First-principles data

We ran RPBE on interstitial C at the Σ5 (210)[001] symmetric tilt grain boundary in CsCl-type RuAl (one solute atom per 1.19 nm²) (remark: not checked against measurements) and found that its ground-state-site segregation energy from an interstitial site in bulk RuAl (negative if energetically favourable) is -0.63 eV.